amorphous SiO2 with 4.1×10¹⁴ OH/cm², tetrakis(dimethylamido)hafnium adsorbed on a full inhibitor layer of benzotriazole (bound by benzotriazole + OH* → C6H4N3* + H2O; 2.1 per nm²), less one molecule per cell,, 1.45 nm² cell
functional: transition-state theory on rev-vdW-DF2//r²SCAN+rVV10
remark: not checked against measurements; one patch of a glass that a learned potential made; the reference layer relaxed to a lower form; the slab has a lower form; with estimated vibrations
common logarithm of k_des in s⁻¹ for the molecularly adsorbed species leaving intact at 150 °C: 12.8